Computed values

The (11-20) surface plane of La2RuAlO6 (R-3, No. 148) (11.1 Å film) was studied in HSE06, where its magnetic moment equals 0.10 μB/atom.